Computed values

Calculations on W on Rh's site at the 1/2⟨110⟩ 60° dislocation in Rh in Fm-3m (Burgers vector 1/2⟨110⟩, line along ⟨110⟩, glide plane (111), one defect per 8.0 Å of line) with PBEsol yield a shortest interatomic distance to W in the bulk crystal of 2.64 Å and a Lowdin charge of W, bulk of 0.29 e.